Simulation summary

Pb5SnTe6 (space group C2/m, no. 12), biaxially strained by +2.25% in the (100) plane / N12 / atomic volume: 34 Å3/atom
As5Ga4In2P (space group Pmm2, no. 25) / DFT-r2SCAN / atomic volume: 24 Å3/atom